First-principles data

Compound  Symmetry  Case  Theory  Cleavage energy E<sub>cl</sub> [J/m2]
InGaSSe  P3m1, #156  2D form, 4 layers  PBE+D3(BJ)  0.29